First-principles data

1. gas-phase reaction Mo(MeCp)(CO)(NO) + Si(NH2)(OSiH3)3 → MoH(NHSi(OSiH3)3)(MeCp)(CO)(NO), second reactant: a molecular model of an amino group on oxide; surface modeled: silicon oxynitride: PW6B95-D3(BJ)//ωB97X-D3(BJ) (remark: not checked against measurements) ΔH‡ (298 K, singlet path, vs. separated reactants) -23.3 kJ/mol
2. gas-phase ligand-exchange reaction Rh(CH2CHCH2)3 + GeH4 → RhH(CH2CHCH2)2 + GeH3CH2CHCH2: r2SCAN-D4//ωB97X-D3(BJ) (remark: not checked against measurements; part of the path wasn't followed, so the barrier may be higher) ΔH‡ (298 K, singlet path, vs. separated reactants) 83.0 kJ/mol
3. vapor-phase protonolysis Rh(C5H4Et)(CO)2 + HCl → RhCl(CO)2 + C5H5Et, EtCpH: 1-ethylcyclopentadiene: PW6B95-D3(BJ)//ωB97X-D3(BJ) (remark: the same calculation in ωB97M-V missed its lab check on activation energies; the saddle lies below the separated products) ΔH‡ (298 K, singlet path, vs. separated reactants) 92.0 kJ/mol
4. abstraction reaction Nb(CH3)3Cl2 + H → Nb(CH2)(CH3)2Cl2 + H2 in the gas phase: PW6B95-D3(BJ)//ωB97X-D3(BJ) (remark: the same calculation in ωB97M-V missed its lab check on activation energies) activation enthalpy ΔH‡ at 298 K for the doublet pathway from isolated reactants 13.7 kJ/mol
5. gas-phase protolysis Co(EtCp)2 + HI → Co(EtCp)I + EtCpH, EtCpH: 1-ethylcyclopentadiene: PBE0-D3(BJ)//ωB97X-D3(BJ) (remark: the same calculation in ωB97M-V missed its lab check on activation energies) activation enthalpy ΔH‡ at 298 K (quartet pathway, relative to isolated reactants) 42.0 kJ/mol
6. gas-phase activation of HF by Rh(acac)(CO) to give the oxidative-addition product RhH(acac)F(CO), acac: acetylacetonate: r2SCAN-D4//ωB97X-D3(BJ) (remark: the same calculation in ωB97M-V missed its lab check on activation energies) ΔH‡ (298 K, singlet path, vs. separated reactants) -19.8 kJ/mol
7. gas-phase ligand-exchange reaction RuHCl3 + SiH4 → RuH2Cl2 + SiH3Cl: ωB97M-V//ωB97X-D3(BJ) (remark: not checked against measurements; a ground state's spin is unsure; spin-contaminated) ΔH‡ (298 K, singlet path, vs. separated reactants) 11.4 kJ/mol
8. gas-phase formation of WBrF4 and HBr from WBr2F3 and HF by protonolysis: PBE0-D3(BJ)//ωB97X-D3(BJ) (remark: the same calculation in ωB97M-V missed its lab check on activation energies; the saddle lies below the separated products; strong spin-orbit coupling is left out) activation enthalpy ΔH‡ at 298 K for the doublet pathway from isolated reactants -16.8 kJ/mol
9. gas-phase protolysis TiCp(OH)2Cl + H2O → TiCp(OH)3 + HCl: ωB97M-V//ωB97X-D3(BJ) (remark: this method missed its lab check on activation energies; the saddle lies below the separated products) ΔH‡ (298 K, singlet path, vs. separated reactants) 21.5 kJ/mol
10. gas-phase formation of PH2SiHCl2 and H2 from SiH2Cl2 and PH3 by protonolysis: r2SCAN-D4//ωB97X-D3(BJ) (remark: the same calculation in ωB97M-V missed its lab check on activation energies) ΔH‡ (298 K, singlet path, vs. separated reactants) 198.2 kJ/mol
11. gas-phase addition MoO2Br2 + SiH3N(CH3)2 → MoO(N(CH3)2)(SiH3O)Br2: PBE0-D3(BJ)//ωB97X-D3(BJ) (remark: not checked against measurements) ΔH‡ (298 K, singlet path, vs. separated reactants) 9.1 kJ/mol
12. gas-phase formation of MoBrCl4 and HCl from MoCl5 and HBr by protonolysis: PW6B95-D3(BJ)//ωB97X-D3(BJ) (remark: the same calculation in ωB97M-V missed its lab check on activation energies) activation enthalpy ΔH‡ at 298 K for the doublet pathway from isolated reactants 11.2 kJ/mol
13. gas-phase ligand-exchange reaction Al(CH3)2Cl + SiH(CH3)3 → AlH(CH3)2 + SiCl(CH3)3: r2SCAN-D4//ωB97X-D3(BJ) (remark: not checked against measurements; the saddle lies below the separated products) ΔH‡ (298 K, singlet path, vs. separated reactants) 57.4 kJ/mol
14. gas-phase formation of Rh(CH2CHCH2)2(CH3S) and CH3CHCH2 from Rh(CH2CHCH2)3 and CH3SH by protonolysis: r2SCAN-D4//ωB97X-D3(BJ) (remark: the same calculation in ωB97M-V missed its lab check on activation energies) ΔH‡ (298 K, singlet path, vs. separated reactants) -3.7 kJ/mol
15. gas-phase ligand-exchange reaction SiH2I2 + AlI3 → SiHI3 + AlHI2: PW6B95-D3(BJ)//ωB97X-D3(BJ) (remark: not checked against measurements; the saddle lies below the separated products) ΔH‡ (298 K, singlet path, vs. separated reactants) 52.0 kJ/mol
16. gas-phase ligand exchange Co(acac)2 + Si2H6 → CoH(acac) + CH3C(O)CHC(CH3)OSiH2SiH3, acac: acetylacetonate: PW6B95-D3(BJ)//ωB97X-D3(BJ) (remark: not checked against measurements; the saddle lies below the separated products) activation enthalpy ΔH‡ at 298 K (quartet pathway, relative to isolated reactants) 69.6 kJ/mol
17. gas-phase silylation Sc(Me-amd)Cp2 + Si2H6 → Sc(SiH3)Cp2 + SiH3N(C(CH3)(NCH3))(CH3), Me-amd: N,N'-dimethylacetamidinate: r2SCAN-D4//ωB97X-D3(BJ) (remark: not checked against measurements; the saddle lies below the separated products; part of the path wasn't followed, so the barrier may be higher) ΔH‡ (298 K, singlet path, vs. separated reactants) 86.9 kJ/mol
18. gas-phase addition reaction Rh[MeC(NMe)2](CO)2 + HBr → RhH[MeC(NMe)2]Br(CO)2, Me-amd: N,N'-dimethylacetamidinate: r2SCAN-D4//ωB97X-D3(BJ) (remark: the same calculation in ωB97M-V missed its lab check on activation energies) ΔH‡ (298 K, singlet path, vs. separated reactants) 10.0 kJ/mol
19. gas-phase reaction Ir(Me-amd)(CO)2 + Si2H6 → Ir(Me-amd)(SiH3)2(CO)2, Me-amd: N,N'-dimethylacetamidinate: PW6B95-D3(BJ)//ωB97X-D3(BJ) (remark: the same calculation in ωB97M-V missed its lab check on activation energies) ΔH‡ (298 K, singlet path, vs. separated reactants) 36.0 kJ/mol
20. the gas-phase ligand exchange MoH2Cp2 + TiCl4 → MoHCp2Cl + TiHCl3: r2SCAN-D4//ωB97X-D3(BJ) (remark: not checked against measurements; the saddle lies below the separated products) ΔH‡ (298 K, singlet path, vs. separated reactants) 86.2 kJ/mol
21. gas-phase ligand-exchange reaction BBr2CH3 + Al(CH3)3 → BBr(CH3)2 + Al(CH3)2Br: CCSD(T)//ωB97X-D3(BJ) (remark: not checked against measurements; its basis overbinds saddles with such heavy atoms, so the barrier is probably too low) ΔH‡ (298 K, singlet path, vs. separated reactants) -9.4 kJ/mol
22. gas-phase formation of RuClF4 and HF from RuF5 and HCl by protonolysis: PBE0-D3(BJ)//ωB97X-D3(BJ) (remark: the same calculation in ωB97M-V missed its lab check on activation energies) activation enthalpy ΔH‡ at 298 K (quartet pathway, relative to isolated reactants) -59.9 kJ/mol
23. protolysis reaction Co(CH2CHCH2)(CO)3(g) + CH3CH(CH3)OH(g) → Co(CH3CH(CH3)O)(CO)3(g) + CH3CHCH2(g): PW6B95-D3(BJ)//ωB97X-D3(BJ) (remark: the same calculation in ωB97M-V missed its lab check on activation energies) ΔH‡ (298 K, singlet path, vs. separated reactants) 97.5 kJ/mol
24. the gas-phase abstraction ScCl3 + GeH3 → ScCl2 + GeH3Cl: ωB97M-V//ωB97X-D3(BJ) (remark: this method missed its lab check on activation energies; the saddle lies below the separated products) activation enthalpy ΔH‡ at 298 K for the doublet pathway from isolated reactants 5.6 kJ/mol
25. gas-phase abstraction Sc(MeCp)3 + OH → Sc(cyclo[C(CH2)CHCHCHCH])(MeCp)2 + H2O: ωB97M-V//ωB97X-D3(BJ) (remark: this method missed its lab check on activation energies; the saddle lies below the separated products) activation enthalpy ΔH‡ at 298 K for the doublet pathway from isolated reactants -172.9 kJ/mol
26. gas-phase protolysis Ru(MeCp)2 + HI → Ru(MeCp)I + MeCpH, MeCpH: 1-methylcyclopentadiene: PW6B95-D3(BJ)//ωB97X-D3(BJ) (remark: the same calculation in ωB97M-V missed its lab check on activation energies; the saddle lies below the separated products) ΔH‡ (298 K, singlet path, vs. separated reactants) 98.1 kJ/mol
27. the gas-phase ligand exchange TaBr5 + SiH2I2 → TaBr4I + SiH2BrI: PBE0-D3(BJ)//ωB97X-D3(BJ) (remark: not checked against measurements) ΔH‡ (298 K, singlet path, vs. separated reactants) 52.6 kJ/mol
28. gas-phase ligand-exchange reaction SiCl3CH2CH3 + Zn(C2H5)2 → SiCl2(CH2CH3)2 + Zn(C2H5)Cl: PW6B95-D3(BJ)//ωB97X-D3(BJ) (remark: not checked against measurements) ΔH‡ (298 K, singlet path, vs. separated reactants) 79.9 kJ/mol
29. gas-phase oxidative addition Ru(cod)(CO)2 + SiH2Cl2 → Ru(SiH2Cl)(cod)Cl(CO)2, cod: 1,5-cyclooctadiene: PBE0-D3(BJ)//ωB97X-D3(BJ) (remark: the same calculation in ωB97M-V missed its lab check on activation energies) ΔH‡ (298 K, singlet path, vs. separated reactants) -12.2 kJ/mol
30. gas-phase ligand-exchange reaction RuCl4 + GeH4 → RuHCl3 + GeH3Cl: PW6B95-D3(BJ)//ωB97X-D3(BJ) (remark: not checked against measurements; a ground state's spin is unsure; spin-contaminated) ΔH‡ (298 K, singlet path, vs. separated reactants) 55.4 kJ/mol
31. gas-phase ligand-exchange reaction SiH2Br2 + AlH3 → SiH3Br + AlH2Br: r2SCAN-D4//ωB97X-D3(BJ) (remark: not checked against measurements) ΔH‡ (298 K, singlet path, vs. separated reactants) -14.8 kJ/mol
32. the gas-phase protolysis SnCl2I2 + HI → SnClI3 + HCl: CCSD(T)//ωB97X-D3(BJ) (remark: the same calculation in ωB97M-V missed its lab check on activation energies; its basis overbinds saddles with such heavy atoms, so the barrier is probably too low) ΔH‡ (298 K, singlet path, vs. separated reactants) 74.3 kJ/mol